Within r²SCAN+rVV10, a freestanding 6-cation-layer (001) slab cleaved from bulk C2/m β-Ga2O3 (indexed on a 12.2 × 3.0 × 5.8 Å cell, 2×1 cell, with 1 NH3 taken up on each face per 37 Å² cell) (remark: not checked against measurements) is found to have an in-plane surface stress τ in the direction of the 6.08 Å cell vector (positive in tension) of 2.16 N/m, a tension-positive surface stress at right angles to the cell's 6.08 Å side of -1.61 N/m and a magnitude of the shear component of the surface stress along the 6.08 Å axis of 0.02 N/m.